First-principles data

MACE-MPA-0 (machine-learned potential) predicts that CoAg₄Cu₃ in P3m1 has a bulk modulus K of 106 GPa.
PET-OMAD-S (machine-learned potential) predicts that molybdenum digermanide (MoGe₂) in P6₂22 has a bulk modulus K of 173 GPa.
r²SCAN gives PbVO3 in Pnma (on the lattice of CaVO3) a bulk modulus K of 297 GPa.
MACE-MPA-0 (machine-learned potential) gives NaLiInGaS₄ in C2 a bulk modulus K of 35 GPa.
r²SCAN predicts that Rb₂LiScH₆ in Fm-3m has a bulk modulus K of 24 GPa.
SevenNet-l3i5 (machine-learned potential) predicts that SrSnP₂O₈ in C2/m has a bulk modulus K of 65 GPa.
rev-vdW-DF2 gives Ti₂PtS₆ in P-3m1 (on the lattice of Hf2PtS6) (remark: doubtful: a control may not isolate what it is meant to, or may not be quite as described) a bulk modulus K of 24 GPa.
PET-OMAD-S (machine-learned potential) predicts that Cd2Zn3Ga3 in R32 has a bulk modulus K of 63 GPa.
PBEsol gives YGaPbSi in P4/mmm a bulk modulus K of 66 GPa.
PBEsol gives V₆NiBi₂ in P-62m (on the lattice of Ti6NiBi2) a bulk modulus K of 55 GPa.
HSE06 predicts that YPd₂Mg₃ in P6/mmm has a bulk modulus K of 71 GPa.
HSE06 predicts that YSc₂ZnN in P4/mmm has a bulk modulus K of 103 GPa.